{"compound": "Sr₂Cu₄AgGe₃", "space_group": "P-4m2, No. 115", "method": "r2SCAN", "states at the Fermi level per eV per atom of its element (Sr 4d)": 0.39, "states at the Fermi level per eV per atom of its element (Cu 3d)": 0.13, "states at the Fermi level per eV per atom of its element (Ag 4d)": 0.056, "states at the Fermi level per eV per atom of its element (Ge 4s)": 0.024, "states at the Fermi level per eV per atom of its element (Ge 4p)": 0.59}